Relaxed structures from a DFT study of Ce on Sn's site in Zn2SnO4 (P4122)

They can include metastable forms and reference structures, such as a clean host or a free molecule. Learned potentials proposed many of the starting structures, and made any amorphous part.

A periodic cell (CeO64Sn15Zn32), relaxed in r2SCAN:
112
Lattice="6.133 6.133 -8.6148 6.133 -6.133 -8.6148 -6.133 6.133 -8.6148" pbc="T T T"
Zn 4.763 6.139 -23.701
O 6.057 4.561 -23.621
O 4.55 3.217 -21.631
O 4.565 6.083 -21.598
O 7.703 3.205 -21.457
Zn 6.125 4.761 -21.535
O 2.925 4.555 -19.473
Sn 7.552 3.068 -19.387
O 6.187 4.572 -19.446
O 6.169 1.569 -19.326
O 9.043 1.581 -19.303
O 2.935 7.717 -19.3
Zn 4.579 4.579 -18.306
O 7.708 0.064 -17.284
O 7.718 2.934 -17.316
O 1.478 2.981 -17.35
O 1.564 6.188 -17.29
O 1.576 9.035 -17.318
O 10.688 0.064 -17.182
Ce 3.066 1.302 -17.232
Zn 6.159 1.393 -17.21
Sn 9.199 1.44 -17.232
O 4.568 6.188 -17.173
Sn 3.066 7.55 -17.233
O 4.653 2.981 -17.117
Zn 1.551 4.579 -16.158
Zn 1.517 10.633 -16.134
O 9.354 1.58 -15.162
O 3.198 7.717 -15.165
O -0.037 1.569 -15.142
O 6.097 1.576 -15.115
Sn -1.421 3.066 -15.079
Sn 4.725 3.083 -15.054
Zn -1.379 6.13 -15.084
Zn 4.754 6.142 -15.075
O -0.067 7.703 -15.133
Sn -1.448 9.2 -15.081
O 3.195 -1.564 -15.004
O 6.082 -1.577 -15.002
O 9.334 -1.57 -14.998
Zn 4.806 0.008 -15.021
O 3.256 1.582 -15.01
O -0.056 4.571 -15.018
O 3.207 4.553 -14.992
O 6.089 4.588 -15.003
Zn 1.554 1.567 -13.957
Zn 7.722 1.568 -13.993
Zn 1.553 7.692 -14.005
O 4.535 -2.925 -13.017
O 4.567 -0.067 -12.953
O -1.572 3.204 -13.008
O 4.574 3.233 -12.986
O -1.56 6.069 -12.99
O 4.559 6.088 -12.982
O 7.69 -2.9 -12.866
Sn 3.058 -1.431 -12.924
Zn 6.135 -1.369 -12.923
Sn 9.196 -1.422 -12.928
O 1.558 -0.063 -12.859
O 7.705 -0.045 -12.867
Sn -3.061 4.701 -12.925
Sn 3.067 4.71 -12.921
Zn 0.007 4.761 -12.927
Zn 6.13 4.764 -12.925
O 1.567 6.083 -12.868
O 1.581 3.217 -12.834
O 7.729 3.206 -12.834
Zn -1.557 7.699 -11.894
Zn 4.54 7.702 -11.859
Zn -1.552 1.559 -11.844
Zn 4.583 1.57 -11.848
O 2.919 -1.582 -10.854
O 2.93 4.563 -10.851
Sn 7.54 -3.049 -10.799
O 6.175 -1.546 -10.846
Zn 1.379 -0.003 -10.765
Zn 7.51 0.007 -10.773
Sn 1.448 3.067 -10.769
Sn 7.572 3.071 -10.769
O -3.197 4.569 -10.846
O 0.075 4.561 -10.843
O 6.183 4.554 -10.847
Zn 1.369 6.138 -10.765
O -3.257 7.715 -10.839
O 6.168 -4.557 -10.739
O 0.067 1.57 -10.715
O 2.934 1.578 -10.687
O 6.197 1.571 -10.716
Zn 4.57 -1.556 -9.702
Zn -1.519 4.499 -9.718
Zn 4.579 4.581 -9.696
O 1.569 0.058 -8.67
O 1.579 2.93 -8.699
O -4.722 6.059 -8.709
Zn 6.103 -4.738 -8.645
O 4.564 0.058 -8.565
Zn 0.002 1.369 -8.614
Sn 3.066 1.434 -8.618
Zn 6.131 1.369 -8.619
O 4.547 -3.199 -8.535
O -1.576 2.902 -8.533
O 4.555 2.929 -8.536
O -1.414 6.058 -8.528
Zn 1.561 -1.555 -7.532
Zn 1.552 4.582 -7.539
O -0.065 1.572 -6.518
O 3.2 1.577 -6.548
Sn -1.439 3.072 -6.467
O 3.212 -1.583 -6.38
Zn 1.551 1.568 -5.387
O 1.564 -0.067 -4.282
Zn 1.324 0.007 -2.213

A periodic cell (CeO64Sn15Zn32, charge +2), relaxed in r2SCAN with forces of up to 0.21 eV/Å left:
112
Lattice="6.133 6.133 -8.6148 6.133 -6.133 -8.6148 -6.133 6.133 -8.6148" pbc="T T T"
Zn 4.8 6.143 -23.727
O 4.562 3.218 -21.64
O 4.596 6.084 -21.632
Zn 6.145 4.753 -21.541
O 7.704 3.185 -21.429
Zn 4.579 7.676 -20.474
O 2.928 4.534 -19.49
O 6.193 4.574 -19.453
O 2.864 1.602 -19.423
Sn 7.547 3.064 -19.377
O 9.033 1.567 -19.289
O 2.939 7.705 -19.311
O 6.117 1.571 -19.226
Zn 4.599 4.648 -18.346
O 1.347 3.081 -17.392
O 7.641 0.099 -17.251
O 7.743 2.965 -17.301
O 1.561 6.183 -17.312
O 1.577 9 -17.329
O 10.747 0.102 -17.212
Sn 9.191 1.429 -17.228
Ce 3.033 1.702 -17.203
O 4.568 6.177 -17.152
Sn 3.067 7.533 -17.233
Zn 6.262 1.588 -17.138
O 4.756 3.051 -17.069
Zn 1.522 4.669 -16.108
Zn 1.597 10.418 -15.979
O 0.023 1.575 -15.248
O 9.366 1.568 -15.171
O 3.193 7.706 -15.155
O 6.007 -1.504 -15.085
O 6.045 1.532 -15.135
Sn -1.414 3.066 -15.086
Zn -1.375 6.154 -15.082
Zn 4.755 6.152 -15.062
O -0.05 7.718 -15.134
Sn -1.442 9.205 -15.092
O 9.35 -1.554 -15.024
O 3.274 1.594 -15.007
Sn 4.767 3.115 -14.958
O 3.201 4.528 -14.977
O -0.069 4.58 -15.003
O 6.109 4.611 -14.969
O -0.048 10.701 -15.037
O 3.215 -1.616 -14.892
Zn 4.679 0.021 -14.949
Zn 7.724 1.559 -14.001
Zn 1.554 7.678 -13.988
Zn 1.54 1.558 -13.924
O 4.587 -2.938 -12.979
Sn 9.223 -1.411 -12.957
Zn 6.142 -1.334 -12.975
O -1.571 3.182 -13.035
O -1.58 6.056 -12.99
O 4.548 6.085 -12.965
O 7.695 -2.882 -12.92
O 1.576 -0.076 -12.855
O 4.556 -0.061 -12.92
O 7.715 -0.049 -12.886
O 7.675 3.197 -12.87
O 4.574 3.252 -12.926
Sn 3.043 4.719 -12.896
Zn -0.014 4.757 -12.917
Zn 6.122 4.805 -12.869
Sn 3.08 -1.463 -12.849
O 1.569 3.219 -12.82
O 1.54 6.083 -12.836
Zn -1.546 7.687 -11.912
Zn 4.561 1.567 -11.815
Zn 4.54 7.691 -11.846
O -3.213 4.512 -10.958
Sn 7.502 -3.017 -10.889
O 6.154 -1.524 -10.883
O 2.909 -1.586 -10.813
Zn 1.367 0.016 -10.763
Zn 7.506 0.019 -10.789
Sn 1.44 3.071 -10.755
Sn 7.565 3.057 -10.79
O 0.048 4.568 -10.812
O 2.915 4.578 -10.827
O 6.26 4.634 -10.76
O 6.223 -4.602 -10.716
O 0.048 1.583 -10.712
O 2.918 1.582 -10.682
O 6.189 1.577 -10.724
Zn 1.337 6.141 -10.74
Zn -1.596 4.292 -9.866
Zn 4.569 -1.504 -9.7
Zn 4.586 4.574 -9.698
Zn 5.979 -4.536 -8.727
O 1.562 0.081 -8.672
O 1.572 2.939 -8.693
O 4.57 0.084 -8.561
Zn -0.002 1.379 -8.608
Zn 6.132 1.386 -8.626
Sn 3.065 1.452 -8.617
O -3.806 5.695 -8.628
O -2.321 5.714 -8.616
O 4.507 -3.164 -8.546
O -1.577 2.868 -8.52
O 4.558 2.941 -8.54
Zn 1.563 -1.509 -7.536
Zn 1.545 4.573 -7.536
O 3.213 1.582 -6.551
O -0.057 1.576 -6.51
O 3.221 -1.586 -6.42
Sn -1.433 3.056 -6.443
Zn 1.571 1.566 -5.417
Sn 3.051 -1.464 -4.384
O 1.577 -0.059 -4.307
Zn 1.468 0.021 -2.274

A periodic cell (CeO64Sn15Zn32, charge -1, atomic moments summing to 0.8 μB), relaxed in r2SCAN with forces of up to 0.15 eV/Å left:
112
Lattice="6.133 6.133 -8.6148 6.133 -6.133 -8.6148 -6.133 6.133 -8.6148" pbc="T T T"
Zn 4.763 6.142 -23.705
O 6.053 4.563 -23.617
O 4.547 3.222 -21.632
O 4.562 6.088 -21.602
O 7.7 3.209 -21.463
Zn 6.122 4.765 -21.537
O 2.926 4.566 -19.473
O 6.184 4.578 -19.452
Sn 7.546 3.07 -19.39
O 6.165 1.572 -19.338
O 9.039 1.585 -19.311
O 2.932 7.72 -19.303
Zn 4.578 4.569 -18.301
O 1.444 2.992 -17.357
O 7.711 0.069 -17.292
O 7.718 2.939 -17.32
O 1.559 6.19 -17.294
O 1.572 9.03 -17.318
O 10.679 0.069 -17.181
Ce 3.06 1.263 -17.24
Zn 6.148 1.394 -17.213
Sn 9.194 1.444 -17.238
O 4.569 6.188 -17.176
Sn 3.065 7.546 -17.235
O 4.678 2.991 -17.116
Zn 1.545 4.57 -16.171
Zn 7.687 4.577 -16.147
Zn 1.506 10.641 -16.145
O 9.354 1.585 -15.164
O 3.195 7.72 -15.167
O -0.04 1.572 -15.139
O 6.108 1.584 -15.112
Sn -1.419 3.071 -15.08
Sn 4.719 3.083 -15.067
Zn -1.384 6.133 -15.086
Zn 4.752 6.143 -15.079
O -0.071 7.707 -15.137
Sn -1.452 9.206 -15.081
O 3.186 -1.564 -15.009
O 6.087 -1.581 -14.993
O 9.328 -1.565 -15.001
Zn 4.815 0.016 -15.028
O 3.274 1.585 -14.981
O -0.058 4.578 -15.017
O 3.198 4.564 -14.997
O 6.086 4.593 -15.001
Zn 1.566 1.574 -13.973
Zn 7.724 1.574 -13.993
Zn 1.55 7.696 -14.008
O 4.528 -2.92 -13.023
O 4.571 -0.066 -12.954
O -1.574 3.207 -13.008
O 4.574 3.244 -12.989
O -1.561 6.075 -12.995
O 4.556 6.095 -12.988
O 7.683 -2.89 -12.871
Sn 3.056 -1.422 -12.929
Zn 6.135 -1.368 -12.922
Sn 9.191 -1.417 -12.925
O 1.553 -0.055 -12.862
O 7.703 -0.036 -12.868
Sn -3.064 4.708 -12.924
Sn 3.066 4.715 -12.928
Zn 0.004 4.765 -12.929
Zn 6.124 4.762 -12.931
O 1.564 6.089 -12.87
O 1.578 3.221 -12.839
O 7.729 3.21 -12.836
Zn 4.583 1.579 -11.861
Zn -1.579 7.705 -11.889
Zn 4.535 7.71 -11.868
Zn -1.554 1.561 -11.845
O 2.918 -1.578 -10.857
O 6.173 -1.542 -10.854
O 6.17 4.548 -10.862
O 0.074 4.561 -10.853
O 2.93 4.567 -10.854
O -3.283 7.716 -10.879
O 6.151 -4.549 -10.751
Sn 7.544 -3.052 -10.792
Zn 1.378 -0.001 -10.77
Zn 7.507 0.007 -10.776
Sn 1.447 3.071 -10.774
Sn 7.568 3.078 -10.77
O -3.194 4.568 -10.846
Zn 1.363 6.142 -10.768
O 0.066 1.572 -10.717
O 2.934 1.581 -10.693
O 6.194 1.573 -10.72
Zn 4.573 -1.558 -9.707
Zn -1.515 4.507 -9.714
Zn 4.579 4.59 -9.698
Zn 6.108 -4.737 -8.652
O 1.566 0.058 -8.674
O 1.577 2.934 -8.701
O -4.783 6.026 -8.734
O 4.562 0.059 -8.567
Zn 0 1.37 -8.614
Sn 3.063 1.434 -8.622
Zn 6.129 1.372 -8.622
O 4.541 -3.196 -8.536
O -1.577 2.897 -8.539
O 4.551 2.934 -8.539
O -1.361 6.027 -8.51
Zn 1.544 4.592 -7.543
O -0.066 1.575 -6.52
O 3.194 1.581 -6.549
Sn -1.44 3.079 -6.473
O 3.209 -1.579 -6.382
Zn 1.546 1.574 -5.38
O 1.555 -0.068 -4.287
Zn 1.305 0.014 -2.212

A periodic cell (CeO64Sn15Zn32, charge +1, atomic moments summing to 0.9 μB), relaxed in r2SCAN with forces of up to 0.12 eV/Å left:
112
Lattice="6.133 6.133 -8.6148 6.133 -6.133 -8.6148 -6.133 6.133 -8.6148" pbc="T T T"
Zn 4.812 6.147 -23.728
O 4.564 3.222 -21.643
Sn 3.089 4.724 -21.565
O 4.598 6.087 -21.634
Zn 6.146 4.752 -21.544
O 7.701 3.182 -21.428
Zn 4.581 7.676 -20.472
O 2.836 1.605 -19.467
O 2.931 4.537 -19.488
O 6.192 4.578 -19.455
Sn 7.535 3.061 -19.375
O 9.025 1.567 -19.288
O 2.94 7.699 -19.311
O 6.11 1.573 -19.235
Zn 4.6 4.635 -18.332
O 1.294 3.111 -17.412
O 7.632 0.103 -17.251
O 7.746 2.964 -17.299
O 1.556 6.183 -17.313
O 1.576 8.989 -17.331
O 10.753 0.106 -17.212
Sn 9.19 1.424 -17.228
Ce 3.012 1.714 -17.19
O 4.572 6.175 -17.151
Sn 3.067 7.523 -17.234
Zn 6.242 1.595 -17.137
O 4.79 3.068 -17.057
Zn 1.522 4.652 -16.122
Zn 1.601 10.433 -15.997
O 0.034 1.577 -15.245
O 9.376 1.566 -15.17
O 3.192 7.698 -15.155
O 5.997 -1.502 -15.089
O 6.058 1.527 -15.125
Sn -1.402 3.063 -15.09
Zn 4.756 6.14 -15.061
Zn -1.376 6.155 -15.079
O -0.054 7.718 -15.135
Sn -1.44 9.209 -15.096
O 9.352 -1.549 -15.024
Zn 4.656 0.025 -14.968
Sn 4.767 3.109 -14.957
O 3.196 4.53 -14.974
O -0.066 4.585 -15
O 6.115 4.608 -14.955
O -0.045 10.7 -15.042
O 3.204 -1.636 -14.881
O 3.3 1.593 -14.949
Zn 7.728 1.557 -14.007
Zn 1.552 7.678 -13.991
Zn 1.566 1.556 -13.928
O 4.581 -2.945 -12.977
Zn 6.144 -1.329 -12.985
O -1.567 3.179 -13.037
O -1.58 6.061 -12.992
O 4.543 6.089 -12.966
O 7.685 -2.871 -12.937
O 4.56 -0.065 -12.916
O 7.722 -0.042 -12.886
O 7.682 3.19 -12.873
O 4.586 3.264 -12.912
Sn 3.043 4.721 -12.898
Zn -0.016 4.76 -12.916
Zn 6.122 4.809 -12.863
Sn 3.082 -1.464 -12.846
O 1.575 -0.078 -12.849
O 1.565 3.221 -12.817
O 1.538 6.087 -12.834
Zn -1.582 7.692 -11.897
Zn 4.565 1.567 -11.821
Zn 4.532 7.689 -11.844
O -3.198 4.498 -10.967
Sn 7.498 -3.021 -10.895
O 6.147 -1.522 -10.902
O 2.906 -1.592 -10.81
Zn 1.369 0.015 -10.764
Zn 7.503 0.009 -10.79
Sn 7.571 3.057 -10.792
O 0.048 4.567 -10.808
O 2.915 4.582 -10.825
O 6.276 4.639 -10.755
O 6.206 -4.604 -10.734
O 0.053 1.583 -10.712
O 2.919 1.586 -10.681
O 6.193 1.578 -10.725
Sn 1.439 3.075 -10.75
Zn 1.327 6.147 -10.741
Zn -1.595 4.31 -9.846
Zn 4.576 -1.508 -9.703
Zn 4.594 4.584 -9.706
Zn 5.99 -4.527 -8.739
O 1.564 0.079 -8.672
O 1.575 2.944 -8.685
O 4.57 0.081 -8.56
Zn -0.001 1.375 -8.608
Zn 6.131 1.385 -8.626
Sn 3.066 1.45 -8.617
O -3.8 5.667 -8.647
O -2.299 5.691 -8.583
O 4.501 -3.164 -8.549
O -1.575 2.855 -8.518
O 4.557 2.946 -8.547
Zn 1.558 -1.514 -7.533
Zn 1.54 4.583 -7.529
O 3.213 1.587 -6.553
O -0.06 1.573 -6.51
O 3.224 -1.592 -6.423
Sn -1.437 3.052 -6.441
Zn 1.567 1.566 -5.413
Sn 3.053 -1.465 -4.387
O 1.576 -0.063 -4.313
Zn 1.49 0.031 -2.263

A periodic cell (CeO64Sn15Zn32, charge +2), relaxed in r2SCAN:
112
Lattice="6.133 6.133 -8.6148 6.133 -6.133 -8.6148 -6.133 6.133 -8.6148" pbc="T T T"
Zn 4.768 6.13 -23.697
O 6.037 4.549 -23.593
O 4.525 3.222 -21.619
O 4.563 6.101 -21.625
Zn 6.106 4.747 -21.519
O 7.693 3.206 -21.432
O 2.928 4.639 -19.564
Sn 7.552 3.063 -19.366
O 6.183 4.567 -19.427
O 9.05 1.577 -19.294
O 2.939 7.743 -19.309
O 6.129 1.586 -19.235
Zn 4.545 4.8 -18.452
O 7.684 2.898 -17.298
O 1.57 6.23 -17.297
O 1.57 9.05 -17.327
O 10.649 0.01 -17.171
Ce 3.068 0.938 -17.232
Zn 6.243 1.255 -17.197
Sn 9.199 1.425 -17.231
O 2.312 3.253 -17.239
O 3.815 3.255 -17.224
O 4.559 6.23 -17.165
Sn 3.065 7.595 -17.23
Zn 7.68 4.566 -16.151
Zn 1.484 10.538 -16.06
Zn 1.584 4.799 -16.012
O 0.001 1.587 -15.226
O 6.013 1.642 -15.232
O 9.347 1.577 -15.168
O 3.192 7.742 -15.152
O 3.237 1.532 -15.061
Sn -1.422 3.064 -15.095
O 5.996 4.527 -15.103
Zn -1.388 6.129 -15.087
Zn 4.75 6.165 -15.052
O -0.06 7.693 -15.126
Sn -1.455 9.174 -15.066
O 6.096 -1.58 -14.978
O 3.199 -1.535 -15.005
Sn 4.577 3.086 -15.029
O -0.053 4.568 -15.034
Zn 4.866 0.005 -14.929
O 3.201 4.638 -14.898
Zn 7.692 1.598 -14.026
Zn 1.548 7.703 -13.987
Zn 1.537 1.566 -13.949
O 4.545 -2.912 -12.991
Sn 9.173 -1.383 -13.007
O -1.563 3.207 -13.029
O 4.559 3.22 -12.982
Zn 6.133 4.714 -12.979
O -1.548 6.067 -12.989
O 7.704 -2.913 -12.865
Sn 3.047 -1.428 -12.91
Zn 6.13 -1.42 -12.867
O 1.546 -0.065 -12.858
O 4.581 -0.082 -12.914
O 7.656 -0.028 -12.921
O 7.718 3.22 -12.856
Sn -3.05 4.705 -12.938
Zn 0.025 4.747 -12.942
O 4.607 6.104 -12.928
O 1.606 3.221 -12.843
Sn 3.09 4.75 -12.84
O 1.567 6.101 -12.836
Zn -1.55 1.571 -11.86
Zn -1.539 7.699 -11.899
Zn 4.576 1.566 -11.822
O 0.094 4.548 -10.869
O 6.168 4.554 -10.868
Sn 7.686 -3.047 -10.818
O 2.922 -1.593 -10.839
Zn 1.385 -0.005 -10.759
Zn 7.514 0.032 -10.796
Sn 1.454 3.041 -10.781
Sn 7.565 3.082 -10.779
O 2.931 4.545 -10.811
O -3.201 4.598 -10.842
Zn 1.362 6.129 -10.765
O -3.239 7.665 -10.787
O 6.267 -1.605 -10.744
O 0.058 1.56 -10.722
O 2.932 1.556 -10.685
O 6.204 1.573 -10.725
O 6.25 -4.492 -10.616
Zn -1.487 4.403 -9.787
Zn 4.582 -1.566 -9.696
Zn 4.582 4.525 -9.682
O 1.559 0.041 -8.666
O 1.571 2.897 -8.707
O -4.819 5.97 -8.696
O 1.617 6.142 -8.675
Zn 6.023 -4.877 -8.649
O 4.571 0.041 -8.566
Zn 0.012 1.377 -8.605
Sn 3.065 1.405 -8.616
Zn 6.118 1.379 -8.628
O 4.581 -3.234 -8.549
O -1.572 2.916 -8.519
O 4.559 2.897 -8.524
O -1.313 5.967 -8.536
Zn 1.547 4.525 -7.55
O -0.073 1.573 -6.508
O 3.199 1.556 -6.547
Sn -1.435 3.082 -6.453
O 3.207 -1.593 -6.394
O 3.199 4.545 -6.421
Zn 1.555 1.566 -5.41
O 1.549 -0.082 -4.318
Zn -1.561 1.598 -3.206
Zn 1.268 0.005 -2.301

A periodic cell (CeO160Sn39Zn80), relaxed in r2SCAN with forces of up to 0.10 eV/Å left:
280
Lattice="6.133 12.266 -8.6148 6.133 12.266 8.6148 12.266 -6.133 -8.6148" pbc="T T T"
Zn 17.028 6.137 -15.077
O 18.361 7.701 -15.134
O 16.811 3.204 -12.998
O 16.831 6.079 -12.975
O 16.826 9.341 -13.005
Sn 15.329 4.706 -12.924
O 13.829 6.079 -12.867
Zn 18.398 10.895 -12.917
O 13.853 9.332 -12.847
O 19.973 9.353 -12.825
Zn 16.847 7.697 -11.849
O 15.189 4.557 -10.853
O 15.196 10.687 -10.855
Zn 13.642 0.003 -10.771
Sn 13.697 3.066 -10.772
O 12.324 4.566 -10.823
Zn 13.642 6.129 -10.768
Sn 13.711 9.19 -10.778
Sn 19.831 9.204 -10.759
O 12.342 10.688 -10.846
O 18.459 10.704 -10.817
Zn 19.777 12.269 -10.767
O 12.323 1.568 -10.716
O 15.192 1.579 -10.686
O 12.329 7.698 -10.715
O 15.199 7.705 -10.686
O 18.46 7.7 -10.712
O 18.458 13.834 -10.715
O 21.33 13.849 -10.687
Zn 10.708 4.569 -9.696
Zn 16.834 4.578 -9.698
Zn 10.747 10.628 -9.716
Zn 16.837 10.711 -9.697
O 13.742 -3.15 -8.734
O 13.83 0.063 -8.672
O 13.841 2.929 -8.701
O 13.834 6.19 -8.669
O 7.708 9.029 -8.7
O 13.844 9.059 -8.703
O 7.544 12.187 -8.706
O 13.852 12.325 -8.669
O 19.97 12.326 -8.669
O 19.977 15.193 -8.699
Zn 12.235 -4.74 -8.638
O 10.702 0.055 -8.56
Zn 12.264 1.377 -8.616
Sn 15.33 1.435 -8.618
O 10.705 6.178 -8.557
O 16.832 6.19 -8.561
Sn 9.203 7.544 -8.614
Zn 12.27 7.501 -8.612
Zn 18.398 7.507 -8.613
Sn 15.334 7.565 -8.615
O 16.842 12.325 -8.564
Zn 18.406 13.641 -8.613
Zn 12.301 13.659 -8.586
Sn 15.348 13.701 -8.623
Sn 21.468 13.701 -8.62
O 10.689 2.925 -8.532
O 10.694 9.031 -8.526
O 16.819 9.062 -8.535
O 10.856 12.187 -8.521
O 16.83 15.198 -8.535
Zn 13.813 -1.553 -7.544
Zn 7.689 4.565 -7.541
Zn 13.819 4.571 -7.542
Zn 7.65 10.629 -7.513
Zn 13.817 10.705 -7.543
Zn 19.955 10.708 -7.54
Zn 19.952 16.837 -7.542
O 9.345 -4.558 -6.54
Sn 10.842 -3.068 -6.46
Zn 10.89 0 -6.46
O 9.341 1.575 -6.545
O 12.207 1.567 -6.516
O 15.47 1.578 -6.548
Sn 10.834 3.065 -6.462
Zn 10.889 6.13 -6.457
Zn 17.02 6.134 -6.462
O 6.069 7.702 -6.513
O 9.336 7.708 -6.544
O 12.203 7.696 -6.512
O 15.469 7.712 -6.547
O 18.335 7.702 -6.516
Sn 4.687 9.196 -6.453
Sn 10.828 9.197 -6.46
Sn 16.963 9.203 -6.465
Zn 17.017 12.27 -6.465
O 12.231 13.843 -6.495
O 15.479 13.847 -6.549
O 18.34 13.835 -6.515
O 21.602 13.841 -6.547
Sn 16.969 15.336 -6.463
Zn 17.02 18.399 -6.461
O 9.341 -1.581 -6.38
O 12.207 -1.561 -6.398
O 9.336 4.551 -6.378
O 12.207 4.565 -6.406
O 15.466 4.556 -6.381
O 6.058 10.693 -6.38
O 9.331 10.696 -6.381
O 12.222 10.678 -6.376
O 15.466 10.687 -6.379
O 18.333 10.706 -6.417
Zn 10.951 12.272 -6.396
O 9.393 13.848 -6.387
Sn 10.859 15.352 -6.428
O 15.472 16.821 -6.376
O 18.339 16.836 -6.406
O 21.597 16.822 -6.377
O 12.226 16.854 -6.377
Zn 7.694 1.553 -5.393
Zn 13.826 1.557 -5.39
Zn 7.689 7.685 -5.388
Zn 13.825 7.689 -5.391
Zn 13.853 13.826 -5.37
Zn 19.957 13.829 -5.389
Zn 19.96 19.953 -5.393
Zn 7.692 13.831 -5.336
O 10.7 -0.056 -4.36
O 4.559 3.219 -4.402
O 10.688 3.206 -4.392
O 16.816 3.204 -4.399
O 4.567 6.078 -4.363
O 10.696 6.071 -4.36
O 16.829 6.07 -4.367
O 10.677 9.332 -4.389
O 16.814 9.339 -4.396
O 16.824 12.215 -4.369
O 10.71 15.5 -4.357
O 16.823 15.475 -4.391
O 16.833 18.342 -4.361
O 10.697 18.353 -4.358
Zn 6.142 -1.381 -4.318
Sn 9.201 -1.432 -4.31
O 7.701 -0.057 -4.253
O 13.831 -0.052 -4.25
Sn 9.195 4.696 -4.308
Sn 15.328 4.701 -4.311
Zn 6.132 4.761 -4.31
Zn 12.264 4.758 -4.307
O 7.699 6.074 -4.255
O 13.829 6.076 -4.254
O 19.955 9.363 -4.255
Sn 9.192 10.83 -4.303
Sn 15.331 10.832 -4.309
Zn 6.123 10.887 -4.293
Zn 12.272 10.867 -4.287
Zn 18.395 10.908 -4.325
O 10.711 12.186 -4.328
O 19.968 12.219 -4.255
Sn 9.2 16.975 -4.302
Zn 12.267 17.041 -4.285
Sn 15.333 16.968 -4.306
Zn 18.398 17.025 -4.307
O 7.708 3.2 -4.227
O 13.841 3.205 -4.226
O 7.707 9.332 -4.223
O 13.846 9.33 -4.219
O 7.692 12.199 -4.238
O 13.832 12.204 -4.249
O 13.851 15.472 -4.217
O 19.972 15.476 -4.226
O 13.839 18.348 -4.245
Zn 4.579 1.568 -3.268
Zn 10.71 1.562 -3.235
Zn 4.574 7.691 -3.229
Zn 10.706 7.687 -3.229
Zn 16.813 7.691 -3.247
Zn 10.711 13.831 -3.232
Zn 16.843 13.828 -3.235
Zn 10.714 19.967 -3.232
Zn 16.848 19.958 -3.235
Zn 7.505 0.001 -2.151
O 2.875 1.582 -2.222
Sn 7.559 3.061 -2.158
Sn 13.698 3.067 -2.155
O 2.926 4.551 -2.241
O 6.192 4.567 -2.215
O 9.056 4.551 -2.238
O 12.324 4.567 -2.21
O 15.191 4.556 -2.24
Zn 7.509 6.13 -2.154
Zn 13.64 6.131 -2.154
Sn 7.563 9.195 -2.153
Sn 19.804 9.216 -2.185
O 6.19 10.696 -2.202
O 9.056 10.682 -2.232
O 12.328 10.694 -2.198
O 15.19 10.685 -2.238
O 18.439 10.72 -2.235
Zn 13.644 12.264 -2.152
Sn 13.702 15.331 -2.15
O 9.058 16.829 -2.231
O 12.333 16.836 -2.195
O 15.196 16.82 -2.235
Zn 13.649 18.401 -2.151
Sn 13.706 21.463 -2.152
O 6.172 1.565 -2.089
O 9.059 1.577 -2.076
O 6.19 7.695 -2.099
O 9.058 7.706 -2.07
O 12.322 7.697 -2.1
O 15.187 7.706 -2.065
O 18.432 7.708 -2.118
Sn 13.7 9.194 -2.149
Zn 7.509 12.263 -2.146
O 9.061 13.847 -2.069
O 12.328 13.832 -2.098
O 15.198 13.843 -2.069
O 12.329 19.964 -2.099
O 15.203 19.977 -2.067
Zn 4.583 4.584 -1.074
Zn 10.703 4.579 -1.086
Zn 16.841 4.579 -1.082
Zn 10.703 10.708 -1.081
Zn 16.837 10.711 -1.085
Zn 10.706 16.844 -1.082
O 7.727 2.93 -0.086
O 7.695 6.189 -0.054
O 13.821 6.19 -0.052
O 7.707 9.055 -0.082
O 13.836 9.057 -0.078
O 7.699 12.323 -0.051
O 13.834 12.321 -0.054
O 7.71 15.19 -0.077
O 13.845 15.186 -0.081
O 13.832 18.447 -0.053
Ce 3.066 1.301 0.002
Zn 6.132 7.509 0.001
Zn 12.258 7.508 -0.002
Sn 9.197 7.562 0
Sn 15.32 7.563 0.007
Zn 12.268 13.638 -0.001
Sn 9.201 13.696 -0.001
Sn 15.335 13.693 0
Zn 12.265 19.769 0.001
O 4.655 2.984 0.122
O 4.566 6.196 0.058
O 10.695 6.189 0.053
O 16.817 6.191 0.056
O 4.55 9.063 0.078
O 10.684 9.058 0.082
O 16.805 9.063 0.084
O 10.7 12.322 0.052
O 10.688 15.193 0.079
O 10.7 18.458 0.053
O 10.689 21.331 0.087
Zn 7.689 4.575 1.079
Zn 7.688 10.703 1.073
Zn 13.824 10.705 1.075
O 6.073 7.705 2.1
O 9.339 7.708 2.07
O 12.204 7.699 2.1
Sn 4.693 9.201 2.146
Zn 10.888 12.265 2.15
O 9.34 13.846 2.069
O 12.205 13.833 2.097
Sn 10.833 15.337 2.147
O 3.205 4.551 2.243
Zn 4.758 6.138 2.157
Sn 10.832 9.2 2.152
O 6.069 10.697 2.199
O 9.337 10.684 2.235
O 12.207 10.698 2.204
O 9.338 16.825 2.231
O 12.208 16.835 2.204
Zn 10.889 18.398 2.152
Zn 7.693 7.688 3.224
Zn 7.692 13.826 3.224
O 10.691 9.336 4.223
O 10.706 12.201 4.244
Sn 9.204 10.833 4.305
Zn 6.126 10.867 4.288
O 7.686 12.189 4.331
Sn 9.197 16.973 4.301
O 7.723 9.332 4.393
O 6.178 10.678 6.377
O 9.067 10.697 6.385
Zn 7.447 12.272 6.4
